Formula, Space group, System, Functional, Remark, ΔH_f [eV atom⁻¹], measured
Pt₃S₂Te₄, -, isolated sheet, AM05, doubtful: it includes the strain energy of another functional's geometry, -0.2, -
Ta₂W₃, P4/mmm, -, HSE06, doubtful: it includes the strain energy of another functional's geometry, -0.1, -
Ti₃CoSi₂, Pnnm, -, SevenNet-l3i5 (machine-learned potential), -, -0.7, -
Sr₂MoAgO₆, C2/m, -, r²SCAN, -, -2.3, -
HfZrTi₂Te₈, C2/m, -, rev-vdW-DF2, -, -0.8, -
IrRuNi6Ge2Si6, R3, -, PBEsol, -, -0.5, -
TiNb₂Mo₆, P-31m, -, LDA, doubtful: it includes the strain energy of another functional's geometry, -0.1, -
NaHS, R3m, -, HSE06, -, -0.8, "NaHS (R-3m): formation enthalpy = -236.4 kJ/mol, or -0.8167 eV/atom (298 K)"
Y₄Au₆SiGe, Fmm2, -, PBEsol, -, -0.9, -
Sc5RuPd4, P4/mmm, -, PET-OMat-S (machine-learned potential), -, -0.8, -
FePd4Co2Pt2, C2/m, -, HSE06, doubtful: it includes the strain energy of another functional's geometry, -0.3, -
Au₂CuSn₃, P6₃22, -, PET-MAD-S 1.6 (machine-learned potential), -, -0.1, -
Cs₂I₃Br, Cm, -, PBEsol, -, -1.3, -
Ti2GaC, R3m, -, r2SCAN+D3(BJ), -, -0.9, -
SrYAuSe3, P21/m, -, optB88-vdW, doubtful: it includes the strain energy of another functional's geometry, -1.6, -
In₃Se₄, P-43m, -, HSE06, -, -0.5, -
La₂Y₂Hf₃, Amm2, -, MS0, -, 0.2, -
Y₃Pt₂AuZn₃, P-62m, -, PBEsol, -, -0.9, -
Pt₂ZnGa₂, P-3m1, -, r²SCAN, -, -0.6, -
YCuSi₃, P2/m, -, r²SCAN, -, -0.5, -
ZrNbSn2Te2Se6, Pm, -, r2SCAN+D3(BJ), -, -0.7, -
V3Te2, I4/mmm, "sheet, 1 layer", r2SCAN+rVV10, doubtful: it includes the strain energy of another functional's geometry, -0.2, -
Ba₂PtAl₂, R-3m, -, PBEsol, -, -0.6, -
Hg₂Zn₃Te₅, Cm, -, SevenNet-l3i5 (machine-learned potential), -, -0.3, -